At the r2SCAN+rVV10 level, a free-standing (100) film of 8 cation layers cut from tetragonal (P42/nmc) ZrO2 (indexed on a 3.6 × 3.6 × 5.2 Å cell, with 1 NH3 taken up on each face per 37 Å² cell) (remark: not checked against measurements; it may have no barrier to the lower form; sensitive to the arrangement of H; only metastable) shows a CN_eff (cation layer 7 from the higher-E_vac side) of 6.9 and a CN_eff (cation layer 8 from the higher-E_vac side) of 5.9. According to transition-state theory on rev-vdW-DF2//r2SCAN+rVV10, the etch step *Ti + *NH2 + HBr(g) → *Ti-Br + NH3(g) (HBr turning NH2 into NH3; once the site has reacted with 2 HBr) on clean TiN(100) surface (1.16 nm² surface cell) (remark: not checked against measurements; a barrierless path may exist) has a log10(rate/s⁻¹) per free site, from the gas at 1 Torr and 600 °C of 4.5, a lg k from the beginning of the path, k in s⁻¹, at 25 °C of 4.4, a lg k from the beginning of the path, k in s⁻¹, at 250 °C of 8.1 and a lg k from the beginning of the path, k in s⁻¹, at 600 °C of 10.0. At the transition-state theory on rev-vdW-DF2//r2SCAN+rVV10 level, the reaction O-H* + AsH3 → O-AsH2* + H2 on methylated a-SiO2 (SiOCH model) with 2.8 Si-CH3 and 1.4 OH per nm² (1.45 nm² supercell, gas pressure 10 Pa) (remark: this method missed its lab check on sticking probabilities; one patch of a glass that a learned potential made; the slab may have a lower form) shows an activation energy of the reaction from the adsorbed state, from the local Arrhenius slope at 250 °C of 2.37 eV, a log10[k(250 °C)/s⁻¹] for the adsorbed precursor state reacting of -11.8, a log10 of the rate constant of the reverse reaction in s⁻¹ at 250 °C of -8.4 and a log10 of the fraction of impinging molecules that react at 250 °C of -23.9. According to CCSD(T)//ωB97X-D3(BJ), the gas-phase dissociative ionization e⁻ + BCl(NMe3) → BCl⁺ + NMe3 + 2 e⁻ (remark: not checked against measurements) has a reaction threshold energy from thermochemistry at 0 K of 10.54 eV.